Simulation summary

Formula	Symmetry	Case	Theory	Remark	Result
monoclinic P21/c ZrO2 co-doped with Ba (6.25%) and Nb (12.5%) on the cation sublattice	-	zero external stress, random alloy modelled by one Zr26Nb4Ba2O64 SQS	DFT-HSE06	the monoclinic phase is strongly distorted	average clamped static dielectric constant 23.2; lowest principal low-frequency permittivity at constant strain, electronic plus ionic 18.0; second-largest principal static permittivity at constant strain 24.2; largest principal static relative permittivity ε^S 27.4
CdI2-type hafnium(IV) sulfide	-	Ni interstitial	r²SCAN+rVV10	-	nickel Bader net charge at a total defect charge of +2 0.94 e; nickel Bader net charge at a total defect charge of 0 0.34 e
Si(111), with one H on each top Si atom, after adsorbing 3.5 H per nm²	-	1.15 nm² cell	r²SCAN+rVV10	a rebuilt layer, which a real surface needn't reach	number of back bonds broken in the simulation cell 3
amorphous In-Ga-O with In:Ga = 3:1	-	O atom (bonded to 3 In at 2.03 to 2.08 Å), quenched structure 8, no defects	r²SCAN with semicore states	such values missed their lab check; a learned potential made the glass	¹⁷O QCC (C_Q) 6.37 MHz
amorphous Si46N32C26H28 (SiCN:H, [H] = 21 at.%)	-	reaction Si-H + H2 → Si-H + H2 of one molecule with one Si-H bond, Si–H 1.49 Å, one bond taken as typical, target Si bearing 1 H, 1 N and 2 C, outgoing H linked to 1 Si	r²SCAN+rVV10	the glass is a bond-switching model; other bonds change too; this glass's gap and easiest reactions may be those of defects	ZPE correction to the barrier measured from the separated reactants (free gas and empty glass) 0.10 eV
gaseous Rh(acac)(C2H4)2	-	name: (acetylacetonato)bis(ethylene)rhodium	binary-encounter-Bethe (BEB) theory on G0W0 levels//ωB97X-D3(BJ)	not checked against measurements	electron-impact TICS at 8 eV 0.0768 Å²; electron-impact TICS at 10 eV 1.21 Å²; electron-impact TICS at 12 eV 3.03 Å²; electron-impact TICS at 15 eV 6.71 Å²; electron-impact TICS at 20 eV 14.2 Å²; electron-impact TICS at 30 eV 25.0 Å²
Ir(acac)(CO)2_ad → Ir(CH3C(O)CC(CH3)O)(CO)2_ad + H_ad on iridium (111) bearing 15.5 preadsorbed Zn per nm²	-	1.61 nm² cell, acac: acetylacetonate	RPBE//rev-vdW-DF2	the reactant is unbound in this method, so this means little	transition-state energy relative to the adsorbed reactant 3.78 eV
B-doped silica glass with B/Si = 4/15 (simulated as Si30B8O72)	-	one NH3 molecule, at one cell's bottleneck, in a ring of 8 Si, 2 B and 10 O atoms, centred 2.02 Å from the nearest atom of the undisturbed glass, closest contact H to O 2.28 Å	rev-vdW-DF2 on r²SCAN+rVV10 geometries	not checked against measurements; the glass is a bond-switching model	bottleneck energy of the easiest permeation path through the glass, relative to the permeant in vacuum -0.01 eV; diffusion barrier (highest point on the lowest-barrier path through the glass, relative to the lowest-energy site) 1.02 eV
a-In–Ga–Zn–O with cation ratio In:Ga:Zn = 2:2:1	-	mean spectrum of 8 random O atoms, quenched, defect-free, sample ID 5, 1 eV broadening applied, energy calibrant: measured ZnO peak	r²SCAN with a full core hole	such values missed their lab check; a learned potential made the glass	E_onset (O K-edge, σ = 0.25 Mb) 532.04 eV; centroid energy of the O K-edge absorption spectrum between 528 and 548 eV 538.44 eV; oxygen K-shell absorption peak energy Ep (only peak) 534.4 eV
monoclinic BiSbTe3	P2/m	Cu-on-Sb substitution, ordered phase of the alloy	r²SCAN+rVV10	-	d_min(Cu–Te), q = -2 2.52 Å; Cu off-site displacement, q = -2 1.24 Å
cubic Y2O3	Ia-3	vacancy of Y, on the Y site with 6 O neighbours at a mean 2.28 Å, net spin 2 μB at charge +1 and 1 μB at charge 0	DFT-HSE06	such energies were too low in their lab check	Eem^vert (e⁻ capture, initial q = +1) 3.44 eV; vertical defect-to-conduction-band transition energy, initial charge 0 5.65 eV
diamond-cubic germanium	Fd-3m	C–vacancy pair, at the measured lattice, charge -2, spin 1, about Cs symmetry, nucleus: Ge with 4 Ge at 2.46 to 2.51 Å, 4.92 Å from the atom with the most spin, mean of 2 alike	DD-PBE0 on HSE06 geometries	-	Voronoi spin population of the atom 0.022 electrons
gaseous SnCl2(OH)	-	name: dichloro(hydroxo)tin	binary-encounter-Bethe (BEB) theory on G0W0 levels//ωB97X-D3(BJ)	not checked against measurements	electron-impact TICS at 70 eV 12.4 Å²; electron-impact TICS at 100 eV 11.9 Å²; electron-impact TICS at 200 eV 9.29 Å²; electron-impact TICS at 500 eV 5.35 Å²; electron-impact TICS at 1000 eV 3.21 Å²
ZrSi2	Cmcm	Ar migration by the interstitial mechanism, at rest Ar takes a site of Si and pushes that atom out, at the highest saddle for diffusion in three dimensions, Ar next to 3 Zr and 7 Si, host Si displaced off the lattice sites	DFT-r2SCAN	-	Ar Bader charge -0.30 e; Bader atomic volume of argon 14.7 Å³
amorphous InGaZnO4 generated with a cooling rate of 270 K/ps	-	In atom (bonded to 5 O and 1 H; to 6 O without the defect; 2.02 Å from the defect) at an O vacancy with one H 3.6 Å away (charge -1; as H on metal; the missing O was bonded to 2 In and 1 Ga; the metals nearest to the vacant site are Zn at 1.5 Å, In at 1.9 Å, Zn at 2.1 Å, Zn at 2.6 Å and Ga at 3.0 Å)	HSE06 on r²SCAN geometries	such values missed their lab check, which had only other elements; a learned potential made the glass; metals trap two of the electrons, and in HSE06 such forms are almost never as stable as charge +1; includes a lasting rearrangement of the glass	QCC C_Q for In-115 202 MHz
cubic cobalt metal (Co)	Fm-3m	Sn solute atom at the (111) surface, Sn_ad bound to the close-packed B-step with a triangular microfacet, one adatom per 7.3 Å step length, non-reconstructed (332) vicinal slab, 11.3 Å terraces	DFT-PBEsol	-	μ(Sn) 0.1 μB
cubic ruthenium monosilicide (RuSi)	Pm-3m	Zn interstitial	DFT-r2SCAN	not checked against measurements; it pushes an atom of Si off its site	E_sol(Zn) vs. bulk Zn 6.58 eV
pristine (111) facet of Ag	-	ordered monolayer of the amine C8H19N (R-NH2 → RNH2*, R = octyl), areal density 3.97 nm⁻², 2-molecule supercell	rev-vdW-DF2	this kind of calculation missed its lab check; such changes were mostly too negative; not every molecule is bonded to the surface	work function difference (coated minus uncoated) -1.68 eV
hexagonal vanadium disilicide (VSi2)	P6_222	one C atom captured by the V monovacancy, C with 4 Si and 1 V neighbors, incl. vacancy formation, μ_C from CH4 with H2 released, μ_V from pure V	PBEsol on rescaled r²SCAN geometries	not checked against measurements	solution energy E_sol excluding zero-point energy 6.49 eV; impurity solution energy after r2SCAN zero-point correction 5.95 eV
bond-breaking step CH3CH2I* → CH2CH2I* + hydrogen adatom on rhodium (111) with a preadsorbed CH2CHCH2 density of 3.0 nm⁻²	-	1.01 nm² surface supercell	harmonic transition-state theory on RPBE//rev-vdW-DF2	the reactant is unbound in this method, so this means little	log₁₀ of the forward rate constant kf (s⁻¹) at 200 °C -4.6; log₁₀ of the forward rate constant kf (s⁻¹) at 300 °C -1.8; log₁₀ of the forward rate constant kf (s⁻¹) at 400 °C 0.2
cubic ruthenium monoaluminide (RuAl)	Pm-3m	Rh diffusion by exchange with a vacancy, substitutional on the Al site, paired with V_Al	optB86b-vdW on r²SCAN geometries	the same calculation in r2SCAN missed its lab check; a lower, disordered structure isn't counted; an upper bound; the vacancy wasn't relaxed in its final electronic state	activation energy for diffusion with a frozen-in vacancy concentration 2.85 eV
a-MgAl2O4	-	one triplet O2 molecule, at one cell's bottleneck, in a ring of 4 Al, 1 Mg and 5 O atoms, centred 1.93 Å from the nearest atom of the undisturbed glass, closest contact O to Al 2.22 Å	rev-vdW-DF2 on r²SCAN+rVV10 geometries	not checked against measurements; a learned potential made the glass; bonds of the glass change; the search can miss sites where the gas takes an electron or reacts; for the intact gas, which may also react with the glass; the gas is partly an ion, which semilocal DFT favours; some of the gas's spin passes to the glass; one of the path's saddles is unconfirmed, so the barrier may be too low; a lower path may be missing	bottleneck energy of the easiest permeation path through the glass, relative to the permeant in vacuum 4.58 eV; diffusion barrier (highest point on the lowest-barrier path through the glass, relative to the lowest-energy site) 3.36 eV
[Co(C10H8N2)(H2O)4]²⁺(aq)	-	octahedral, quartet, ligand bound by 2 ring N; ligand, in any protonation state: 2,2′-bipyridine	B3LYP-D4/C-PCM with 12 explicit outer waters	-	average Co–N(ring) bond length 2.120 Å; d_avg(Co–OH₂) 2.143 Å; number of H-bonds donated to outer-shell waters 8; total number of HBs accepted from the outer solvating waters 2
cubic carbon (C)	Fd-3m	substitutional Fe, q = +1, 1 unpaired spin, defect density 1e20 cm⁻³, without phonon-carrier scattering	r²SCAN + T-matrix and Boltzmann transport	this method missed its lab check on dopants that give free carriers; leaves out scattering by the defect's spin or reorientation	lattice thermal conductivity at 300 K with defect scattering from the mass difference only 674 W/(m·K); κL (300 K, defect IFC perturbation only) 824 W/(m·K)